compound  symmetry  case  functional  remark  density of states within about 0.4 eV of the Fermi energy [states/eV per atom]
trigonal Pt2NiCuAl6  P3m1, trigonal  -  r²SCAN+SOC  -  0.196
Ag4Si  Cc  -  BEEF-vdW  -  0.146
B27 titanium monosilicide  -  Ag at the Ti position (AgTi), 1 in 16  r2SCAN  -  0.431
triclinic Sr3Ga8  P-1, triclinic  neutral Sr monovacancy (VSr) (14-fold site), 44-atom cell  r2SCAN  -  0.376
tetragonal Y4Sc4CdIn23  I4/mmm, tetragonal  -  r²SCAN+SOC  -  0.405
tetragonal RuSn2  I4/mcm, tetragonal  -  WC  -  0.681
MgZn2-type KNa2  -  -  HSE06  -  0.516
monoclinic Ti2Mo3Si4  P2_1/c, monoclinic  Al at the Si position (AlSi) (next to 4 Mo, 1 Si and 4 Ti), 1 in 16  PBEsol  -  0.696
rhombohedral Y2SnN  R-3m, rhombohedral  -  vdW-DF-cx  -  0.308
tetragonal TiRu2NiAl2  P4mm, tetragonal  -  PBEsol  -  0.411
hexagonal Ta3V2N5  P-6m2, hexagonal  neutral N monovacancy (v_N) (site 3 of 3), 40-atom cell  rev-vdW-DF2  -  0.203
cubic Nb6FeRh  Pm-3, cubic  Ru at the Rh position (RuRh), 1 in 4  PBEsol  doubtful: the average over energy may be far from the value at the Fermi level itself, and can even change the other way  0.852